1. pristine (-111) facet of monoclinic-phase HfO₂, ordered monolayer of the thiol C6H6S (R-SH → RS* + H*, R = phenyl, H* on a surface anion), 4.58 molecules per nm², 2 per cell: optB88-vdW on rev-vdW-DF2 geometries (remark: not checked against measurements; protons moved, so the layer isn't quite the equation's product) SAM formation energy per molecule vs the unfunctionalized surface and gas-phase precursor (negative if exothermic) -1.52 eV
2. adsorbate-free Cu(100) surface, ordered monolayer of the carboxylic acid C9H18O2 (R-COOH → RCOO* + ½ H2, R = octyl), 3.94 molecules per nm², 1 per cell: BEEF-vdW on rev-vdW-DF2 geometries (remark: not checked against measurements) SAM formation energy per molecule vs the unfunctionalized surface and gas-phase precursor (negative if exothermic) -1.03 eV, substrate work function before coating 4.73 eV
3. bare Mo(110), ordered monolayer of the amine C6H7N (R-NH2 → RNH2*, R = phenyl), 3.58 molecules per nm², 1 per cell: BEEF-vdW on rev-vdW-DF2 geometries (remark: not checked against measurements) SAM formation energy per molecule vs the unfunctionalized surface and gas-phase precursor (negative if exothermic) -0.46 eV, substrate work function before coating 4.79 eV
4. clean (0001) facet of α-phase Al₂O₃, ordered monolayer of the thiol C12H23F3S (R-SH → RS* + H*, R = 12,12,12-trifluorododecyl, H* on a surface anion), 3.41 molecules per nm², 2 per cell: rev-vdW-DF2 (remark: not checked against measurements) SAM formation energy per molecule vs the unfunctionalized surface and gas-phase precursor (negative if exothermic) -2.37 eV, ΔE_rxn per unit area (vs uncoated surface + gas, negative if exothermic) -8.1 eV/nm²
5. adsorbate-free Co(0001) surface, ordered monolayer of the amine C6H7N (R-NH2 → RNH2*, R = phenyl), 3.17 molecules per nm², 1 per cell: optB88-vdW on rev-vdW-DF2 geometries (remark: not checked against measurements) SAM formation energy per molecule vs the unfunctionalized surface and gas-phase precursor (negative if exothermic) -1.23 eV
6. H-capped Si(111) (every first-layer Si bearing a single H), ordered monolayer of the alkene C14H12 (Si-H* + R-CH=CH2 → Si-CH2CH2R*, R = biphenyl-4-yl), 3.91 molecules per nm², 2 per cell: r2SCAN+rVV10 on rev-vdW-DF2 geometries (remark: not checked against measurements) SAM formation energy per molecule vs the unfunctionalized surface and gas-phase precursor (negative if exothermic) -2.12 eV
7. bare W(110), ordered monolayer of the amine C12H27N (R-NH2 → RNH2*, R = dodecyl), 3.54 molecules per nm², 1 per cell: rev-vdW-DF2 (remark: not checked against measurements) SAM formation energy per molecule vs the unfunctionalized surface and gas-phase precursor (negative if exothermic) -2.17 eV, ΔE_rxn per unit area (vs uncoated surface + gas, negative if exothermic) -7.7 eV/nm², substrate work function before coating 5.07 eV
8. adsorbate-free Ru(0001) surface, ordered monolayer of the alkyne C14H26 (R-C≡CH → RCC* + ½ H2, R = dodecyl), 5.29 molecules per nm², 1 per cell: BEEF-vdW on rev-vdW-DF2 geometries (remark: not checked against measurements) SAM formation energy per molecule vs the unfunctionalized surface and gas-phase precursor (negative if exothermic) -2.77 eV, substrate work function before coating 5.23 eV